[PET-OMAD-S (machine-learned potential)] CaScCuTe3 (calcium scandium copper telluride) in Cmcm, orthorhombic: volume = 25.4 Å3/atom